Computed values

(0001)-oriented α-Al₂O₃ with its surface hydroxylated to 15.3 bridging OH per nm², O atom (in H2HfO2; bonded to H and Hf; one of 2 alike) of the adsorbed product of the step O-H* + O-Hf(OH)3* → (O)2Hf(OH)2* + H2O (earlier: HfCl4 binds at O-H and loses Cl as HCl, then H2O replaces the grafted group's Cl with OH, releasing HCl (three times)), coverage 0.73 per nm²; PBEsol ΔSCF on r²SCAN+rVV10 geometries (remark: its lab check passed, but had no case like this; the product may have lower forms); O 1s binding energy (referenced to the vacuum level of the adsorbate-free surface, calibrated to one measured line) 535.41 eV; oxygen 1s core-electron binding energy shift (ΔCEBE) from the same level in the substrate 1.07 eV
α-quartz SiO2(0001) with 9.7 geminal silanols per nm², O atom (bonded to Mo) of intact adsorbed MoOCl4, coverage 0.70 per nm²; PBEsol ΔSCF on r²SCAN+rVV10 geometries (remark: its lab check passed, but had no case like this; less sure, as electrons probably drifted into a level that the hole pulls down); O 1s binding energy (referenced to the vacuum level of the adsorbate-free surface, calibrated to one measured line) 538.05 eV; oxygen 1s core-electron binding energy shift (ΔCEBE) from the same level in the substrate 0.07 eV
hydroxylated wurtzite ZnO(0001), with 5.6 bridging OH per nm²; r²SCAN ΔSCF on r²SCAN+rVV10 geometries (remark: the slab has an unscreened polarization field); interior O 1s XPS peak position (ca. 5 Å deep) on a vacuum-referenced binding-energy scale calibrated with one measured line 533.28 eV
HfO₂(-111) (monoclinic, hydroxylated, 2.3 terminal OH nm⁻² + 2.3 bridging OH nm⁻²), surface O atom (bonded to H and Hf, and to Hf of the adsorbate; donating an H bond to I; 0.1 Å above the adsorbate-free surface's top heavy atom) beside reacted HfI4 (split into HfI3 (on Hf and O) and I (on Hf)), coverage 0.76 per nm²; HSE06 ΔSCF on r²SCAN+rVV10 geometries (remark: its lab check passed, but had no case like this; other products may be lower); O 1s binding energy (referenced to the vacuum level of the adsorbate-free surface, calibrated to one measured line) 536.52 eV; oxygen 1s core-electron binding energy shift (ΔCEBE) from the same level in the substrate 1.32 eV